Simulation summary

| Crystal | Space group | Case | Theory | Result |
|---|---|---|---|---|
| Zr$_{3}$RhPt$_{2}$ZnAl$_{2}$ | #38 | - | r²SCAN | unscreened intraband plasma energy 3.54 eV; smallest principal value of unscreened ħω_p 2.09 eV; lowest plasmon frequency 16.01 eV; fraction of incident sunlight absorbed by an opaque specimen 45 %; visible light transmittance of a 10 nm film 19 %; hyperbolic spectral bandwidth Δ(ħω) 0.00 eV |
| LaEuI$_{4}$ | #15 | 151Eu Mössbauer spectrum | r2SCAN+rVV10 | europium isomer shift referenced to EuF$_{3}$ -14.5 mm/s; Eu quadrupole coupling constant -4.98 mm/s; electric field gradient (EFG) V$_{zz}$ at europium nuclei -3.96 ×10²¹ V/m²; EFG asymmetry (Eu) 0.51 |